ordered AlP0.4Sb0.6 (space group I-4m2) was studied in LDA (remark: doubtful: it includes the strain energy of another functional's geometry), where its E_form equals -0.26 eV per atom.
Within r²SCAN, AlBa2Ge4Mg3 (space group P-4m2) is found to have an E_form of -0.49 eV per atom.
Pd4VW (space group P4/mmm) was studied in r2SCAN+rVV10 (remark: doubtful: it includes the strain energy of another functional's geometry), where its E_form equals -0.14 eV per atom.
MnCo3 (space group I4/mmm) was studied in r²SCAN (remark: doubtful: it includes the strain energy of another functional's geometry), where its E_form equals 0.11 eV per atom.